Computed values

Task: estimate the r2SCANh result for Ge-II.
Answer: magnetic moment 0.0 μB/atom

Q: What does r2SCAN+U give for CuVF8 [P-1]?
A: The volume is 13 Å³/atom.

Task: estimate the r2SCAN+rVV10 result for Sc2GeF8 [Cc].
Answer: bulk modulus 31 GPa

Q: What does an optimally tuned hybrid (PBE-based) give for KLu2AuO4 (potassium lutetium gold oxide) [P-3m1]?
A: The tuned share of exact exchange at short range is 31.9 % and the spread of the Wannier function that it's tuned on is 2.43 Å².

Task: estimate the r2SCAN+U result for LiNi2AlO4 (lithium nickel aluminum oxide) [Cmmm].
Answer: largest atomic moment 1.64 μB, magnetisation 0.00 T and lead of parallel spins over the best other order -125 meV per magnetic atom

Q: What does DFT (r2SCAN) give for Zr2AlN [P63/mmc]?
A: The bulk modulus is 151 GPa.

Q: What does r2SCAN+rVV10 give for CsPdF3 (cesium palladium fluoride) [I4/mcm] (spin polarisation off)?
A: The volume is 17 Å³/atom.

Q: What does DFT (r2SCAN) give for NaRu(PO4)2 [R-3]?
A: The largest atomic moment is 1.50 μB, the magnetisation is 0.00 T and the lead of parallel spins over the best other order is -20 meV per magnetic atom.

Task: estimate the DFT-PBE result for Ag2PdCl4 (silver palladium chloride) [Cmce].
Answer: theoretical least direct gap 1.21 eV

Q: What does r2SCAN+U give for Mn2FeO6 (manganese iron oxide) [P1]?
A: The formation energy is -1.6 eV/atom.

Q: What does r2SCAN+U give for Li2NiMnO4 [P2/m]?
A: The formation energy is -1.9 eV/atom.

Task: estimate the DFT (r2SCAN) result for Th3Ge2 (thorium germanide) [P4/mbm].
Answer: magnetic moment 0.0 μB/atom

Task: estimate the r2SCAN+U result for LiZnSbO3 [P-1].
Answer: density 4.46 g/cm³ and energy above competing phases 6 meV/atom

Task: estimate the DFT (r2SCAN) result for Lu2Ag intermetallic [I4/mmm].
Answer: largest atomic moment 0.19 μB, magnetisation 0.00 T, size of the spin polarisation at Fermi level 0.0 % and lead of parallel spins over the best other order -5 meV per magnetic atom

Task: estimate the r2SCAN+rVV10 result for Hf3Te2S2Br4 [C2/m].
Answer: volume 29 Å³/atom

Q: What does DFT (r2SCAN) give for AgHS [P2_13]?
A: The volume is 21 Å³/atom.

Task: estimate the DFT-PBE result for V4WN5 [P-6m2].
Answer: formation energy -1.0 eV/atom

Q: What does r2SCAN0 give for Cs2NaAl3F12 [R-3m]?
A: The magnetic moment is 0.0 μB/atom.

Q: What does hybrid DFT (HSE06) give for Li3NbO4 [P2/c]?
A: The theoretical band gap is 5.6 eV.

Q: What does DFT-PBE give for K2CrCl4 [Cmce]?
A: The largest atomic moment is 3.41 μB, the magnetisation is 0.24 T and the lead of parallel spins over the best other order is 0.0 meV per magnetic atom.

Task: estimate the DFT (r2SCAN) result for SmN (samarium nitride) [Fm-3m].
Answer: formation energy -1.7 eV/atom
In experiments on it, the formation enthalpy is -330 kJ/mol, or -1.71 eV/atom (rock salt).

Task: estimate the r2SCAN+U+rVV10 result for Sr3CrO5 (strontium chromium oxide) [Pmmm].
Answer: volume 14 Å³/atom

Q: What does DFT (r2SCAN) give for Tl3LuI6 (thallium lutetium iodide) [C2]?
A: The magnetic moment is 0.0 μB/atom.

Q: What does hybrid DFT (HSE06) give for BaTiF6 [Fm-3m]?
A: The volume is 22 Å³/atom.